Simulation summary

| crystal | space group | system | method | remark | result |
|---|---|---|---|---|---|
| 4H-SiC | - | tungsten incorporated on the silicon sublattice, 4H polytype, charge 0, spin 1, on the quasi-cubic site of Si, about C3v symmetry, nucleus: C with 4 Si at 1.88 to 1.89 Å, 4.88 Å from the atom with the most spin, mean of 3 alike | r²SCAN on HSE06 geometries | - | Voronoi spin population of the atom 0.006 electrons |
| Si | - | substitutional silver atom complexed with a hydrogen interstitial defect, charge -1, spin 1/2, about Cs symmetry, nucleus: Si with 3 Si at 2.31 to 2.32 Å and 1 Ag at 2.36 Å, 4.08 Å from the atom with the most spin | PBEsol on HSE06 geometries | not fully relaxed | Voronoi spin population of the atom 0.013 electrons |
| monoclinic HfO2 | P21/c | interstitial Mo, charge -1, spin 1/2, about C1 symmetry, nucleus: Hf with 7 O at 2.12 to 2.27 Å and 1 Mo at 2.53 Å, 2.53 Å from the atom with the most spin | hybrid DFT (HSE06) | - | Voronoi spin population of the atom -0.016 electrons; integrated d spin density inside the atomic PAW sphere -0.019 electrons |
| bixbyite Y₂O₃ | - | nitrogen incorporated on the oxygen sublattice, charge +2, spin 1/2, about C1 symmetry, nucleus: Y with 5 O at 2.17 to 2.28 Å and 1 N at 2.55 Å, 2.55 Å from the atom with the most spin, mean of 2 alike | r²SCAN on HSE06 geometries | - | Voronoi spin population of the atom 0.017 electrons |
| diamond (C) | - | substitutional copper atom, charge 0, spin 3/2, about Td symmetry, nucleus: Cu with 4 C at 1.79 Å, part of the defect and with the most spin | r²SCAN on HSE06 geometries | - | Voronoi spin population of the atom 0.715 electrons |
| beta-Si₃N₄ | - | gallium incorporated on the silicon sublattice, charge 0, spin 1/2, about Cs symmetry, nucleus: Si with 4 N at 1.69 to 1.75 Å, 4.45 Å from the atom with the most spin, mean of 2 alike | PBEsol on HSE06 geometries | - | Voronoi spin population of the atom -0.001 electrons |
| Si2N2O | Cmc21 | C on N's site next to a vacancy of N, charge +3, spin 1/2, about C1 symmetry, nucleus: Si with 1 O at 1.61 Å and 3 N at 1.71 to 1.74 Å, 4.43 Å from the atom with the most spin | PBEsol on HSE06 geometries | - | Voronoi spin population of the atom 0.003 electrons |
| α-quartz SiO₂ | P3₂21, No. 154 | silicon-site vacancy, charge -1, spin 1/2, about C1 symmetry, nucleus: Si with 4 O at 1.61 to 1.64 Å, 3.68 Å from the atom with the most spin | PBEsol on HSE06 geometries | this charge is never the stable one | Voronoi spin population of the atom 0.004 electrons |
| zinc-blende Si₀.₅Ge₀.₅ | - | germanium self-interstitial, an ordered alloy, charge +1, spin 1/2, about Cs symmetry, nucleus: Ge with 3 Si at 2.39 to 2.42 Å and 1 Ge at 2.48 Å, 3.19 Å from the atom with the most spin | PBEsol on HSE06 geometries | this charge is never the stable one | Voronoi spin population of the atom 0.029 electrons |
| alpha-Al₂O₃ | - | zirconium incorporated on the aluminum sublattice, charge -1, spin 1, about C3 symmetry, nucleus: Zr with 6 O at 2.12 to 2.23 Å, part of the defect and with the most spin | PBEsol on HSE06 geometries | - | Voronoi spin population of the atom 1.218 electrons |
| InGaZnO₄ (indium gallium zinc oxide) | P2/m, No. 10 | fluorine interstitial defect, Ga and Zn ordered in rows, charge 0, spin 1/2, about Cs symmetry, nucleus: Zn with 4 O at 1.96 to 1.99 Å, 3.53 Å from the atom with the most spin, mean of 2 alike | r²SCAN on HSE06 geometries | - | Voronoi spin population of the atom 0.007 electrons |
| zinc-blende InP | F-43m | interstitial P, charge 0, spin 1/2, about Cs symmetry, nucleus: In with 5 P at 2.53 to 2.93 Å, 2.93 Å from the atom with the most spin, mean of 2 alike | r²SCAN on HSE06 geometries | - | Voronoi spin population of the atom 0.012 electrons |